Relaxed structures from a DFT study of the Al-terminated θ-CuAl2(110) / 7 atomic planes of Ti-terminated rock-salt TiN(111) / Al-terminated θ-CuAl2(110) junction

They can include metastable forms and reference structures, such as a clean host or a free molecule. Learned potentials proposed many of the starting structures, and made any amorphous part.

One of the parted halves (Al70Cu42), relaxed in r2SCAN with the first 49 atoms held:
112
Lattice="12.8327 0 0 -6.3203 11.2337 0 0 0 44" pbc="T T F"
Al 7.814 0.327 6.5
Al 3.245 1.932 6.5
Al -1.324 3.537 6.5
Al 6.939 5.142 6.5
Al 2.37 6.746 6.5
Al -2.2 8.351 6.5
Al 6.064 9.956 6.5
Cu 1.398 0.327 7.26
Cu 11.946 1.13 7.26
Cu 9.661 1.932 7.26
Cu 7.377 2.734 7.26
Cu 5.092 3.537 7.26
Cu 2.807 4.339 7.26
Cu 0.523 5.142 7.26
Cu -1.762 5.944 7.26
Cu 8.786 6.746 7.26
Cu 6.501 7.549 7.26
Cu 4.217 8.351 7.26
Cu 1.932 9.154 7.26
Cu -0.353 9.956 7.26
Cu -2.637 10.758 7.26
Al 5.53 1.13 8.019
Al 0.96 2.734 8.019
Al 9.224 4.339 8.019
Al 4.654 5.944 8.019
Al 0.085 7.549 8.019
Al -4.484 9.154 8.019
Al 3.779 10.758 8.019
Al 0 0.001 9.372
Al 2.796 0.653 9.372
Al 8.264 1.606 9.372
Al 11.059 2.258 9.372
Al 3.694 3.21 9.372
Al 6.49 3.863 9.372
Al -0.875 4.815 9.372
Al 1.921 5.468 9.372
Al 7.388 6.42 9.372
Al -2.649 7.073 9.372
Al 2.819 8.025 9.372
Al 5.614 8.678 9.372
Al -1.751 9.63 9.372
Al 1.045 10.282 9.372
Al 5.53 1.13 10.725
Al 0.96 2.734 10.725
Al 9.224 4.339 10.725
Al 4.654 5.944 10.725
Al 0.085 7.549 10.725
Al -4.484 9.154 10.725
Al 3.779 10.758 10.725
Cu 1.398 0.327 11.46
Cu 11.946 1.13 11.461
Cu 9.662 1.932 11.459
Cu 7.377 2.734 11.462
Cu 5.092 3.537 11.46
Cu 2.807 4.339 11.462
Cu 0.523 5.142 11.46
Cu -1.762 5.944 11.462
Cu 8.786 6.746 11.46
Cu 6.501 7.549 11.462
Cu 4.217 8.351 11.46
Cu 1.932 9.153 11.462
Cu -0.353 9.956 11.46
Cu -2.637 10.758 11.462
Al 7.815 0.327 12.24
Al 3.245 1.932 12.24
Al -1.324 3.537 12.24
Al 6.939 5.141 12.239
Al 2.37 6.746 12.239
Al -2.2 8.351 12.239
Al 6.062 9.956 12.24
Al 10.553 0.823 13.546
Al 0.507 1.435 13.546
Al 5.984 2.428 13.547
Al 8.769 3.04 13.546
Al 1.414 4.033 13.546
Al 4.2 4.645 13.547
Al -3.154 5.638 13.547
Al -0.369 6.251 13.547
Al 5.108 7.242 13.547
Al 7.895 7.856 13.547
Al 0.538 8.847 13.548
Al 3.324 9.459 13.547
Al -4.03 10.452 13.547
Al -1.244 11.064 13.547
Al 7.815 0.327 14.986
Al 3.245 1.932 14.986
Al -1.324 3.537 14.986
Al 6.939 5.142 14.985
Al 2.37 6.746 14.985
Al -2.199 8.351 14.985
Al 6.064 9.956 14.985
Cu 1.398 0.327 15.641
Cu 11.946 1.13 15.639
Cu 9.661 1.932 15.64
Cu 7.377 2.734 15.64
Cu 5.092 3.537 15.642
Cu 2.807 4.339 15.64
Cu 0.523 5.141 15.642
Cu -1.762 5.943 15.642
Cu 8.786 6.746 15.641
Cu 6.501 7.548 15.64
Cu 4.217 8.351 15.64
Cu 1.932 9.154 15.641
Cu -0.353 9.956 15.643
Cu -2.637 10.758 15.641
Al 5.53 1.13 16.096
Al 0.96 2.734 16.096
Al 9.224 4.339 16.097
Al 4.654 5.944 16.097
Al 0.085 7.549 16.097
Al -4.484 9.153 16.096
Al 3.779 10.758 16.097

One of the parted halves (Al70Cu42N57Ti76), relaxed in r2SCAN with the first 49 atoms held:
245
Lattice="12.8327 0 0 -6.3203 11.2337 0 0 0 44" pbc="T T F"
Al 2.199 0.909 32.785
Al 10.463 2.514 32.785
Al 5.893 4.118 32.785
Al 1.324 5.723 32.785
Al -3.245 7.328 32.785
Al 5.018 8.933 32.785
Al 0.448 10.538 32.785
Al 12.298 0.433 34.138
Al 4.933 1.385 34.138
Al 7.729 2.038 34.138
Al 0.364 2.99 34.138
Al 3.16 3.642 34.138
Al 8.627 4.594 34.138
Al -1.41 5.247 34.138
Al 4.058 6.199 34.138
Al 6.854 6.852 34.138
Al -0.512 7.804 34.138
Al 2.284 8.457 34.138
Al -5.081 9.409 34.138
Al -2.285 10.062 34.138
Al 3.182 11.014 34.138
Al 2.199 0.909 35.491
Al 10.463 2.514 35.491
Al 5.893 4.118 35.491
Al 1.324 5.723 35.491
Al -3.245 7.328 35.491
Al 5.018 8.933 35.491
Al 0.448 10.538 35.491
Cu 10.9 0.106 36.25
Cu 8.616 0.909 36.25
Cu 6.331 1.711 36.25
Cu 4.046 2.514 36.25
Cu 1.762 3.316 36.25
Cu -0.523 4.118 36.25
Cu 10.025 4.921 36.25
Cu 7.74 5.723 36.25
Cu 5.456 6.526 36.25
Cu 3.171 7.328 36.25
Cu 0.886 8.13 36.25
Cu -1.398 8.933 36.25
Cu -3.683 9.735 36.25
Cu 6.865 10.538 36.25
Al 4.484 0.106 37.01
Al -0.085 1.711 37.01
Al 8.178 3.316 37.01
Al 3.609 4.921 37.01
Al -0.961 6.526 37.01
Al 7.303 8.13 37.01
Al 2.733 9.735 37.01
Ti 8.914 0.418 18.143
Ti 3.857 1.012 18.144
Ti 11.627 1.602 18.142
Ti 6.564 2.194 18.145
Ti 1.507 2.784 18.145
Ti 9.276 3.373 18.14
Ti 4.217 3.968 18.144
Ti -0.844 4.559 18.143
Ti 6.928 5.15 18.141
Ti 1.868 5.742 18.147
Ti -3.193 6.332 18.143
Ti 4.579 6.925 18.145
Ti -0.481 7.514 18.147
Ti 7.291 8.106 18.139
Ti 2.229 8.699 18.146
Ti -2.828 9.287 18.143
Ti 4.943 9.879 18.142
Ti -0.119 10.47 18.147
Ti -5.175 11.062 18.141
N 10.603 0.224 19.272
N 5.543 0.815 19.276
N 0.485 1.406 19.271
N 8.253 1.995 19.273
N 3.195 2.59 19.275
N 10.967 3.177 19.272
N 5.903 3.771 19.275
N 0.846 4.363 19.273
N 8.617 4.952 19.27
N 3.555 5.548 19.274
N -1.503 6.134 19.273
N 6.267 6.728 19.271
N 1.206 7.319 19.277
N -3.852 7.907 19.272
N 3.918 8.502 19.273
N -1.139 9.091 19.276
N 6.634 9.684 19.27
N 1.569 10.274 19.278
N -3.487 10.866 19.272
Ti 12.296 0.028 20.478
Ti 7.23 0.617 20.485
Ti 2.175 1.21 20.487
Ti 9.943 1.801 20.493
Ti 4.883 2.39 20.498
Ti -0.174 2.984 20.485
Ti 7.593 3.574 20.48
Ti 2.537 4.167 20.488
Ti -2.524 4.755 20.482
Ti 5.243 5.351 20.485
Ti 0.187 5.939 20.491
Ti 7.956 6.529 20.485
Ti 2.896 7.124 20.491
Ti -2.162 7.712 20.487
Ti 5.609 8.309 20.487
Ti 0.55 8.895 20.502
Ti -4.507 9.485 20.484
Ti 3.259 10.081 20.485
Ti -1.796 10.667 20.485
N 11.638 1.604 21.749
N 6.927 5.153 21.748
N -3.186 6.328 21.748
N 7.298 8.107 21.749
N 4.949 9.887 21.75
N -5.164 11.062 21.745
N 8.918 0.42 21.756
N 3.864 1.016 21.76
N 6.571 2.193 21.757
N 1.519 2.792 21.752
N 9.283 3.373 21.752
N 4.218 3.973 21.758
N -0.835 4.555 21.752
N 1.869 5.748 21.759
N 4.583 6.933 21.751
N -0.475 7.512 21.763
N 2.231 8.699 21.761
N -2.818 9.286 21.752
N -0.114 10.472 21.763
Ti 10.62 0.232 23.005
Ti 5.541 0.803 23.026
Ti 0.488 1.41 23
Ti 8.253 1.999 23.005
Ti 3.209 2.599 23.037
Ti 10.972 3.172 23.025
Ti 5.898 3.783 23.004
Ti 0.852 4.364 23.011
Ti 8.62 4.933 22.989
Ti 3.557 5.544 23.015
Ti -1.489 6.132 23.008
Ti 6.274 6.75 23.012
Ti 1.203 7.328 23.048
Ti -3.868 7.903 23.014
Ti 3.9 8.515 22.998
Ti -1.135 9.082 23.021
Ti 6.655 9.675 23.005
Ti 1.583 10.281 23.022
Ti -3.455 10.876 22.999
N 12.333 0.038 24.191
N 7.242 0.609 24.225
N 2.204 1.212 24.193
N 9.965 1.819 24.227
N -0.17 2.981 24.225
N 7.581 3.58 24.202
N 2.555 4.177 24.237
N -2.521 4.725 24.208
N 5.236 5.361 24.21
N 0.186 5.939 24.222
N 7.947 6.546 24.215
N 2.886 7.153 24.221
N -2.16 7.687 24.199
N 5.632 8.323 24.211
N -4.504 9.465 24.22
N 3.259 10.092 24.232
N -1.79 10.672 24.241
N 4.867 2.399 24.261
N 0.56 8.873 24.277
Ti 6.571 2.196 25.321
Ti 1.531 2.787 25.324
Ti 6.909 5.177 25.308
Ti -3.2 6.284 25.289
Ti 4.583 6.966 25.303
Ti -2.807 9.26 25.302
Ti 4.979 9.936 25.281
Ti -5.123 11.051 25.307
Ti 8.945 0.457 25.363
Ti 11.699 1.572 25.422
Ti 9.225 3.406 25.411
Ti -0.848 4.544 25.373
Ti 1.885 5.764 25.355
Ti -0.107 10.448 25.36
Ti 3.847 0.969 25.477
Ti 4.242 4.012 25.48
Ti -0.517 7.477 25.48
Ti 2.291 8.727 25.482
Ti 7.304 8.106 25.612
Al -3.169 7.693 27.447
Al 4.865 8.556 27.45
Cu 5.935 1.018 27.54
Al 1.72 1.289 27.534
Al 10.485 2.551 27.516
Al 6.346 3.705 27.514
Cu 8.219 1.735 27.649
Cu 2.165 3.985 27.559
Al 0.443 5.669 27.594
Cu 8.124 5.794 27.593
Cu 5.74 6.267 27.562
Cu 3.042 6.797 27.622
Cu -1.278 9.412 27.606
Cu -3.95 9.997 27.576
Cu 6.481 10.403 27.579
Al 1.356 10.559 27.563
Cu 4.001 11.084 27.648
Cu 4.032 2.492 27.682
Cu -0.086 3.264 27.699
Cu -2.221 5.187 27.679
Cu 0.891 8.112 27.742
Al 4.1 4.772 28.639
Al 7.281 8.119 28.629
Al 4.019 0.226 28.655
Al -0.612 1.19 28.841
Al 8.68 3.786 28.854
Al -1.087 7.19 28.942
Al 2.836 9.058 28.982
Al 6.603 5.352 29.821
Al 4.592 7.2 29.794
Al -2.832 9.03 29.802
Al -4.831 10.891 29.825
Al 7.142 0.714 29.905
Al 9.778 1.235 29.87
Al 2.7 2.271 29.942
Al 5.388 2.723 29.928
Al -1.694 3.782 29.889
Al 0.955 4.298 29.926
Al 9.306 6.255 29.899
Al 0.11 9.401 29.939
Al 5.293 9.976 29.9
Al 1.634 6.848 29.954
Al 4.483 0.137 31.299
Al 3.609 4.884 31.288
Al 7.303 8.129 31.273
Al -0.073 1.718 31.395
Al 8.169 3.311 31.406
Al -0.95 6.509 31.471
Al 2.722 9.756 31.491
Cu 10.896 0.111 31.996
Cu 8.61 0.913 32.015
Cu 6.325 1.728 32.028
Cu 1.772 3.294 32.034
Cu -0.515 4.116 32.021
Cu 10.032 4.918 32
Cu 7.758 5.743 32.004
Cu 5.47 6.511 32.011
Cu 3.18 7.294 31.988
Cu 0.883 8.132 32.043
Cu -1.413 8.965 31.994
Cu -3.702 9.748 32.012
Cu 6.844 10.519 32.005
Cu 4.051 2.514 32.073

One of the parted halves (Al70Cu42N57Ti76, net moment 11.6 μB), relaxed in r2SCAN with the first 49 atoms held:
245
Lattice="12.8327 0 0 -6.3203 11.2337 0 0 0 44" pbc="T T F"
Al 2.199 0.909 32.785
Al 10.463 2.514 32.785
Al 5.893 4.118 32.785
Al 1.324 5.723 32.785
Al -3.245 7.328 32.785
Al 5.018 8.933 32.785
Al 0.448 10.538 32.785
Al 12.298 0.433 34.138
Al 4.933 1.385 34.138
Al 7.729 2.038 34.138
Al 0.364 2.99 34.138
Al 3.16 3.642 34.138
Al 8.627 4.594 34.138
Al -1.41 5.247 34.138
Al 4.058 6.199 34.138
Al 6.854 6.852 34.138
Al -0.512 7.804 34.138
Al 2.284 8.457 34.138
Al -5.081 9.409 34.138
Al -2.285 10.062 34.138
Al 3.182 11.014 34.138
Al 2.199 0.909 35.491
Al 10.463 2.514 35.491
Al 5.893 4.118 35.491
Al 1.324 5.723 35.491
Al -3.245 7.328 35.491
Al 5.018 8.933 35.491
Al 0.448 10.538 35.491
Cu 10.9 0.106 36.25
Cu 8.616 0.909 36.25
Cu 6.331 1.711 36.25
Cu 4.046 2.514 36.25
Cu 1.762 3.316 36.25
Cu -0.523 4.118 36.25
Cu 10.025 4.921 36.25
Cu 7.74 5.723 36.25
Cu 5.456 6.526 36.25
Cu 3.171 7.328 36.25
Cu 0.886 8.13 36.25
Cu -1.398 8.933 36.25
Cu -3.683 9.735 36.25
Cu 6.865 10.538 36.25
Al 4.484 0.106 37.01
Al -0.085 1.711 37.01
Al 8.178 3.316 37.01
Al 3.609 4.921 37.01
Al -0.961 6.526 37.01
Al 7.303 8.13 37.01
Al 2.733 9.735 37.01
Ti 8.919 0.432 18.142
Ti 3.861 1.024 18.142
Ti 11.631 1.615 18.14
Ti 6.568 2.207 18.143
Ti 1.511 2.798 18.143
Ti 9.279 3.387 18.138
Ti 4.221 3.981 18.142
Ti -0.839 4.572 18.141
Ti 6.932 5.162 18.139
Ti 1.872 5.756 18.145
Ti -3.188 6.345 18.142
Ti 4.582 6.939 18.143
Ti -0.477 7.528 18.144
Ti 7.296 8.119 18.137
Ti 2.233 8.713 18.143
Ti -2.823 9.301 18.141
Ti 4.946 9.893 18.14
Ti -0.114 10.483 18.145
Ti -5.171 11.076 18.14
N 10.607 0.238 19.276
N 5.548 0.829 19.28
N 0.491 1.42 19.275
N 8.259 2.008 19.277
N 3.201 2.604 19.278
N 10.972 3.19 19.276
N 5.908 3.784 19.279
N 0.851 4.377 19.278
N 8.622 4.966 19.275
N 3.56 5.561 19.278
N -1.498 6.148 19.278
N 6.272 6.742 19.275
N 1.211 7.334 19.281
N -3.846 7.921 19.276
N 3.923 8.516 19.278
N -1.133 9.105 19.281
N 6.639 9.697 19.274
N 1.573 10.288 19.282
N -3.482 10.879 19.277
Ti 12.301 0.042 20.483
Ti 7.236 0.631 20.491
Ti 2.181 1.225 20.493
Ti 9.949 1.815 20.499
Ti 4.888 2.404 20.504
Ti -0.169 2.998 20.49
Ti 7.599 3.588 20.485
Ti 2.543 4.181 20.493
Ti -2.518 4.768 20.487
Ti 5.249 5.365 20.49
Ti 0.193 5.953 20.496
Ti 7.962 6.543 20.49
Ti 2.901 7.138 20.496
Ti -2.156 7.726 20.492
Ti 5.615 8.322 20.492
Ti 0.556 8.909 20.508
Ti -4.502 9.499 20.49
Ti 3.265 10.094 20.491
Ti -1.79 10.682 20.491
N 11.644 1.618 21.749
N 6.932 5.167 21.748
N -3.181 6.342 21.748
N 7.303 8.12 21.749
N 4.955 9.901 21.75
N -5.158 11.075 21.746
N 8.924 0.434 21.757
N 3.869 1.03 21.76
N 6.577 2.207 21.758
N 1.525 2.806 21.752
N 9.288 3.387 21.752
N 4.223 3.987 21.758
N -0.829 4.569 21.752
N 1.875 5.762 21.76
N 4.588 6.946 21.752
N -0.47 7.526 21.763
N 2.236 8.712 21.762
N -2.812 9.3 21.752
N -0.108 10.486 21.763
Ti 10.626 0.246 23.011
Ti 5.546 0.816 23.031
Ti 0.492 1.424 23.005
Ti 8.257 2.013 23.011
Ti 3.215 2.612 23.042
Ti 10.977 3.185 23.031
Ti 5.903 3.797 23.01
Ti 0.857 4.377 23.017
Ti 8.625 4.946 22.995
Ti 3.563 5.558 23.02
Ti -1.484 6.146 23.014
Ti 6.279 6.764 23.017
Ti -3.864 7.917 23.018
Ti 3.904 8.529 23.004
Ti -1.129 9.096 23.027
Ti 6.66 9.688 23.01
Ti 1.589 10.295 23.027
Ti -3.449 10.89 23.005
Ti 1.208 7.343 23.053
N 12.339 0.052 24.196
N 7.248 0.622 24.231
N 2.209 1.226 24.199
N 9.971 1.834 24.233
N -0.165 2.994 24.231
N 7.586 3.594 24.209
N 2.561 4.191 24.243
N -2.516 4.739 24.213
N 5.241 5.375 24.215
N 0.191 5.953 24.228
N 7.952 6.56 24.22
N 2.891 7.166 24.227
N -2.155 7.7 24.204
N 5.637 8.336 24.216
N -4.499 9.478 24.225
N 3.264 10.106 24.239
N -1.785 10.686 24.247
N 4.872 2.413 24.268
N 0.566 8.886 24.283
Ti 6.576 2.21 25.324
Ti 1.537 2.801 25.327
Ti 6.914 5.191 25.311
Ti -3.195 6.298 25.292
Ti 4.589 6.98 25.305
Ti -2.801 9.274 25.305
Ti 4.984 9.949 25.283
Ti -5.118 11.065 25.309
Ti 8.95 0.471 25.366
Ti 11.705 1.586 25.426
Ti 9.231 3.421 25.415
Ti -0.843 4.557 25.376
Ti 1.89 5.778 25.358
Ti -0.101 10.462 25.363
Ti 3.853 0.982 25.48
Ti 4.247 4.027 25.483
Ti -0.512 7.49 25.484
Ti 2.297 8.742 25.486
Ti 7.31 8.119 25.615
Cu 5.939 1.031 27.542
Al 1.724 1.303 27.536
Al 10.49 2.562 27.52
Al 6.352 3.719 27.517
Al -3.163 7.707 27.45
Al 4.872 8.569 27.453
Cu 2.17 3.998 27.565
Al 0.447 5.682 27.598
Cu 8.13 5.808 27.597
Cu 5.745 6.282 27.566
Cu 3.049 6.808 27.625
Cu -1.272 9.427 27.61
Cu -3.944 10.012 27.58
Cu 6.487 10.418 27.582
Al 1.361 10.572 27.566
Cu 8.224 1.747 27.653
Cu 4.039 2.508 27.685
Cu -0.081 3.277 27.703
Cu -2.216 5.201 27.682
Cu 0.896 8.124 27.745
Cu 4.006 11.097 27.651
Al 4.107 4.785 28.642
Al 7.288 8.133 28.633
Al 4.022 0.242 28.658
Al -0.608 1.202 28.844
Al 8.685 3.798 28.856
Al -1.082 7.203 28.946
Al 2.84 9.068 28.979
Al 6.609 5.365 29.821
Al 4.596 7.213 29.8
Al -2.826 9.043 29.801
Al -4.823 10.906 29.831
Al 7.144 0.727 29.906
Al 9.781 1.248 29.874
Al 2.706 2.29 29.938
Al 5.394 2.737 29.935
Al -1.693 3.794 29.891
Al 0.955 4.313 29.932
Al -3.521 6.265 29.902
Al 0.114 9.413 29.942
Al 5.298 9.986 29.901
Al 1.638 6.86 29.955
Al 4.483 0.138 31.301
Al 3.609 4.886 31.291
Al 7.301 8.129 31.277
Al -0.075 1.717 31.399
Al 8.168 3.31 31.406
Al -0.949 6.507 31.473
Al 2.723 9.753 31.492
Cu 10.895 0.112 31.997
Cu 8.609 0.912 32.015
Cu 6.325 1.728 32.03
Cu 1.771 3.294 32.034
Cu -0.516 4.114 32.023
Cu 10.031 4.918 32.001
Cu 7.759 5.743 32.005
Cu 5.47 6.511 32.013
Cu 3.181 7.295 31.99
Cu 0.883 8.132 32.044
Cu -1.412 8.965 31.994
Cu -3.702 9.748 32.012
Cu 6.845 10.519 32.005
Cu 4.05 2.515 32.074

One of the parted halves (Al70Cu42), relaxed in r2SCAN with the first 49 atoms held:
112
Lattice="12.8327 0 0 -6.3203 11.2337 0 0 0 44" pbc="T T F"
Al 2.199 0.909 32.785
Al 10.463 2.514 32.785
Al 5.893 4.118 32.785
Al 1.324 5.723 32.785
Al -3.245 7.328 32.785
Al 5.018 8.933 32.785
Al 0.448 10.538 32.785
Al 12.298 0.433 34.138
Al 4.933 1.385 34.138
Al 7.729 2.038 34.138
Al 0.364 2.99 34.138
Al 3.16 3.642 34.138
Al 8.627 4.594 34.138
Al -1.41 5.247 34.138
Al 4.058 6.199 34.138
Al 6.854 6.852 34.138
Al -0.512 7.804 34.138
Al 2.284 8.457 34.138
Al -5.081 9.409 34.138
Al -2.285 10.062 34.138
Al 3.182 11.014 34.138
Al 2.199 0.909 35.491
Al 10.463 2.514 35.491
Al 5.893 4.118 35.491
Al 1.324 5.723 35.491
Al -3.245 7.328 35.491
Al 5.018 8.933 35.491
Al 0.448 10.538 35.491
Cu 10.9 0.106 36.25
Cu 8.616 0.909 36.25
Cu 6.331 1.711 36.25
Cu 4.046 2.514 36.25
Cu 1.762 3.316 36.25
Cu -0.523 4.118 36.25
Cu 10.025 4.921 36.25
Cu 7.74 5.723 36.25
Cu 5.456 6.526 36.25
Cu 3.171 7.328 36.25
Cu 0.886 8.13 36.25
Cu -1.398 8.933 36.25
Cu -3.683 9.735 36.25
Cu 6.865 10.538 36.25
Al 4.484 0.106 37.01
Al -0.085 1.711 37.01
Al 8.178 3.316 37.01
Al 3.609 4.921 37.01
Al -0.961 6.526 37.01
Al 7.303 8.13 37.01
Al 2.733 9.735 37.01
Al 2.201 0.908 27.412
Al 10.463 2.513 27.412
Al 5.892 4.119 27.413
Al 1.324 5.723 27.412
Al -3.245 7.327 27.413
Al 5.018 8.933 27.413
Al 0.449 10.537 27.412
Cu 10.901 0.107 27.866
Cu 8.616 0.909 27.866
Cu 6.332 1.712 27.865
Cu 4.047 2.513 27.866
Cu 1.762 3.315 27.864
Cu -0.523 4.117 27.866
Cu 10.025 4.92 27.865
Cu 7.74 5.723 27.866
Cu 5.455 6.526 27.867
Cu 3.17 7.329 27.869
Cu 0.886 8.13 27.869
Cu -1.398 8.932 27.87
Cu -3.682 9.734 27.868
Cu 6.866 10.537 27.867
Al 4.485 0.106 28.524
Al -0.084 1.711 28.524
Al 8.178 3.316 28.525
Al 3.607 4.92 28.524
Al -0.961 6.523 28.524
Al 7.303 8.13 28.525
Al 2.733 9.737 28.524
Al 7.224 0.604 29.961
Al 10.008 1.214 29.961
Al 2.654 2.208 29.962
Al 5.439 2.819 29.962
Al -1.915 3.814 29.961
Al 0.87 4.422 29.961
Al 6.348 5.418 29.961
Al 9.133 6.027 29.961
Al 1.777 7.019 29.963
Al 4.564 7.635 29.963
Al -2.792 8.624 29.963
Al -0.004 9.241 29.963
Al 5.473 10.232 29.961
Al -4.575 10.844 29.962
Al 4.484 0.107 31.269
Al -0.085 1.712 31.27
Al 8.178 3.316 31.27
Al 3.609 4.92 31.269
Al -0.961 6.525 31.269
Al 7.303 8.13 31.27
Al 2.733 9.736 31.269
Cu 10.901 0.106 32.05
Cu 8.616 0.909 32.048
Cu 4.047 2.514 32.048
Cu -0.523 4.118 32.048
Cu 10.025 4.921 32.05
Cu 7.74 5.723 32.048
Cu 5.456 6.526 32.05
Cu 3.171 7.328 32.048
Cu 0.886 8.13 32.05
Cu -1.398 8.933 32.048
Cu -3.683 9.735 32.05
Cu 6.865 10.538 32.048
Cu 6.331 1.711 32.05
Cu 1.762 3.316 32.05

One of the parted halves (Al70Cu42), relaxed in r2SCAN with the first 49 atoms held:
112
Lattice="12.8327 0 0 -6.3203 11.2337 0 0 0 44" pbc="T T F"
Al 2.199 0.909 32.785
Al 10.463 2.514 32.785
Al 5.893 4.118 32.785
Al 1.324 5.723 32.785
Al -3.245 7.328 32.785
Al 5.018 8.933 32.785
Al 0.448 10.538 32.785
Al 12.298 0.433 34.138
Al 4.933 1.385 34.138
Al 7.729 2.038 34.138
Al 0.364 2.99 34.138
Al 3.16 3.642 34.138
Al 8.627 4.594 34.138
Al -1.41 5.247 34.138
Al 4.058 6.199 34.138
Al 6.854 6.852 34.138
Al -0.512 7.804 34.138
Al 2.284 8.457 34.138
Al -5.081 9.409 34.138
Al -2.285 10.062 34.138
Al 3.182 11.014 34.138
Al 2.199 0.909 35.491
Al 10.463 2.514 35.491
Al 5.893 4.118 35.491
Al 1.324 5.723 35.491
Al -3.245 7.328 35.491
Al 5.018 8.933 35.491
Al 0.448 10.538 35.491
Cu 10.9 0.106 36.25
Cu 8.616 0.909 36.25
Cu 6.331 1.711 36.25
Cu 4.046 2.514 36.25
Cu 1.762 3.316 36.25
Cu -0.523 4.118 36.25
Cu 10.025 4.921 36.25
Cu 7.74 5.723 36.25
Cu 5.456 6.526 36.25
Cu 3.171 7.328 36.25
Cu 0.886 8.13 36.25
Cu -1.398 8.933 36.25
Cu -3.683 9.735 36.25
Cu 6.865 10.538 36.25
Al 4.484 0.106 37.01
Al -0.085 1.711 37.01
Al 8.178 3.316 37.01
Al 3.609 4.921 37.01
Al -0.961 6.526 37.01
Al 7.303 8.13 37.01
Al 2.733 9.735 37.01
Al 2.2 0.909 27.414
Al 10.463 2.514 27.414
Al 5.894 4.118 27.414
Al 1.324 5.723 27.414
Al -3.245 7.328 27.414
Al 5.018 8.933 27.414
Al 0.449 10.538 27.414
Cu 10.901 0.106 27.869
Cu 8.616 0.909 27.87
Cu 6.331 1.711 27.869
Cu 4.047 2.514 27.87
Cu 1.762 3.316 27.869
Cu -0.523 4.118 27.87
Cu 10.025 4.921 27.869
Cu 7.741 5.723 27.87
Cu 5.456 6.526 27.869
Cu 3.171 7.328 27.87
Cu 0.886 8.131 27.869
Cu -1.398 8.933 27.87
Cu -3.683 9.735 27.869
Cu 6.865 10.538 27.87
Al 4.484 0.107 28.526
Al -0.085 1.711 28.526
Al 8.178 3.316 28.526
Al 3.609 4.921 28.526
Al -0.96 6.526 28.526
Al 7.303 8.131 28.526
Al 2.733 9.735 28.526
Al 7.223 0.603 29.963
Al 10.009 1.215 29.963
Al 2.654 2.208 29.963
Al 5.439 2.82 29.963
Al -1.916 3.812 29.963
Al 0.87 4.425 29.963
Al 6.348 5.417 29.963
Al 9.133 6.029 29.963
Al 1.778 7.022 29.963
Al 4.564 7.634 29.963
Al -2.791 8.627 29.963
Al -0.006 9.239 29.963
Al 5.472 10.232 29.963
Al -4.575 10.844 29.963
Al 4.484 0.106 31.27
Al -0.085 1.711 31.271
Al 8.178 3.316 31.27
Al 3.609 4.921 31.27
Al -0.961 6.526 31.27
Al 7.303 8.13 31.27
Al 2.733 9.735 31.27
Cu 8.616 0.909 32.048
Cu 4.046 2.514 32.048
Cu -0.523 4.118 32.048
Cu 7.74 5.723 32.048
Cu 3.171 7.328 32.048
Cu -1.398 8.933 32.048
Cu 6.865 10.538 32.048
Cu 10.901 0.106 32.05
Cu 6.331 1.711 32.05
Cu 1.762 3.316 32.05
Cu 10.025 4.921 32.05
Cu 5.456 6.526 32.05
Cu 0.886 8.13 32.051
Cu -3.683 9.735 32.05
